| Crystal | Symmetry | Case | Method | Minimum O-Mo distance [Å] |
|---|---|---|---|---|
| Mo | Im-3m | interstitial O paired with Al substituting for Mo, supercell of 108 sites, pair distance 2.57 Å, 2 shared host neighbours, O with 5 neighbouring Mo | r²SCAN | 1.94 |